Simulation summary

We ran DFT (r2SCAN) on Ba3Ir2O9 (R-3c, rhombohedral) and found that its ΔG_OH* is 1.75 eV, its oxygen evolution overpotential η is 1.21 V, its ΔG(OH* → O*) is 0.69 eV and its absolute deviation of the OH* → O* reaction free energy from 1.6 eV is 0.91 eV.
When Mn4Sb2O9 (P-1) is calculated with r2SCAN+U, the ΔG_OH* is 0.85 eV, the oxygen evolution overpotential η is 0.33 V and the ΔG(OH* → O*) is 1.56 eV.
We ran r2SCAN+U on NiMn2TiO6 (R-3) and found that its ΔG_OH* is 0.82 eV, its oxygen evolution overpotential η is 0.53 V and its ΔG(OH* → O*) is 1.76 eV.
When Ba2CoMoO6 (Fm-3m, cubic) (face: (1 1 0)) is calculated with r2SCAN+U, the ΔG_OH* is -0.30 eV.
When hulsite (Fe3O2(BO3)) is calculated with r2SCAN+U, the ΔG_OH* is -0.25 eV, the oxygen evolution overpotential η is 1.14 V, the ΔG(OH* → O*) is 2.37 eV and the absolute deviation of the OH* → O* reaction free energy from 1.6 eV is 0.77 eV.